Mg$_{3}$ZnO$_{4}$ (space group C2/m, no. 12) / HISS / calculated widest gap near the Fermi level 5.123 eV / calculated gap between filled and empty levels 5.123 eV
Ta$_{4}$V$_{5}$WC$_{5}$ (space group P3m1, no. 156), substitutional Zr on the Ta site (Zr$_{Ta}$) (site 2 of 4), 25% Zr / PBEsol+SOC / density of states within about 0.4 eV of the Fermi level 0.568 states/eV per atom
Zr$_{2}$Ti$_{2}$N$_{3}$ (001) surface (space group C2/m, no. 12), 15.3 Å film / GGA-PBEsol / density of states within about 0.2 eV of the Fermi level 0.624 states/eV per atom
Cs2Sr2AsSb (space group P4mm), neutral Sr-on-Cs antisite (14-fold site), 24-atom cell / mBEEF (remark: doubtful) / net spin moment of the cell 0.926 μB